Calculated properties

Holes in Zn3InAlO6 (R3m) was studied in HSE06 with spin–orbit coupling, where its thermopower at 900 K for a doping level of 1e+18 cm⁻³ equals 752 uV/K, its thermopower at 900 K for a doping level of 1e+19 cm⁻³ equals 554 uV/K, its thermopower at 900 K for a doping level of 1e+20 cm⁻³ equals 357 uV/K and its thermopower at 900 K for a doping level of 1e+21 cm⁻³ equals 174 uV/K.